According to DFT (r2SCAN), Tl₂Au₂Rb (C2/m) has a resistivity–mean free path product along the worst axis of 35.8 ×10⁻¹⁶ Ω m².